Ga6NP5 (No. 21), neutral interstitial oxygen, supercell size: 24 atoms, reference: pure elements
functional: DFT (r2SCAN)
defect formation energy: -1.30 eV

V4FeGe3 (No. 140)
functional: r²SCAN+rVV10
electronic density of states near the Fermi level (within about 0.4 eV): 0.698 states/eV per atom
spin polarisation near the Fermi level: -3.18 %
maximum spin magnetic moment on a single atom: 2.721 μ_B

La5Ga4Al(101) (No. 123), d_slab = 14.6 Å
functional: DFT-PBEsol
specific surface energy: 1.15 J/m²

SrAuAs(11-20) (No. 194), d_slab = 11.1 Å
functional: HISS
calculated min. direct gap: 0.313 eV

In5Al2P7 (No. 1), zinc atom occupying an indium lattice site (site 2 of 5), 1 out of 10
functional: WC
calculated largest energy gap near the Fermi level: 1.277 eV
calculated HOMO-LUMO energy gap ΔEHL: 0.000 eV

Ti3V2C5 (No. 12), neutral antisite vanadium on the titanium sublattice (site 2 of 2), 30-atom supercell
functional: hybrid DFT (HSE06)
electronic density of states near the Fermi level (within about 0.4 eV): 0.286 states/eV per atom

ZrTi2TaN4 (No. 10), bismuth atom occupying a tantalum lattice site, 1 out of 4
functional: DFT-PBEsol
electronic density of states near the Fermi level (within about 0.4 eV): 0.396 states/eV per atom

Hf2NbSiC4 (No. 26), neutral vacancy on the silicon sublattice, 32-atom supercell
functional: DFT (r2SCAN)
electronic density of states near the Fermi level (within about 0.4 eV): 0.218 states/eV per atom

FrCdI3 (No. 12)
functional: HISS+SOC
calculated bandgap energy: 3.88 eV

Ag3Cu2 (No. 123), cadmium atom occupying a silver lattice site (next to 12 Ag), 1 out of 24
functional: vdW-DF2
electronic density of states near the Fermi level (within about 0.4 eV): 0.279 states/eV per atom

Mg3Y3IrZn2(10-10) (No. 189), d_slab = 18.5 Å
functional: r²SCAN+SOC
workfunction: 3.02 eV

Rh2Pt5 (C2/m), (001) surface, 12.2 Å film
functional: vdW-DF3-opt2
electronic density of states near the Fermi level (within about 0.2 eV): 1.876 states/eV per atom